Within r2SCAN, AlN (P63mc) (wurtzite structure, under a constant hydrostatic tension of 2 GPa, in shear on (0001) along [1-100], other stresses relaxed, stress and strain counted from the hydrostatic state) is found to have a length of the most stretched Al–N bond at 35% shear strain of 1.959 Å.